Within r²SCAN+SOC, RhCu2Ga (No. 123) (+3% uniaxial strain along [110]) is found to have a volume of 13 Å³ per atom.